Calculations on Si4GeSn3 (P-43m) with PET-OMat-S (machine-learned potential) yield a bulk modulus of 56 GPa.
With PBEsol, we obtain for GaInY2 (Amm2) a bulk modulus of 68 GPa.
With PET-OMAD-S (machine-learned potential), we obtain for MgTaGe (P4/nmm) a bulk modulus of 99 GPa.
With PBEsol, we obtain for BaSr2Al3Sn3H3 (R3) a bulk modulus of 43 GPa.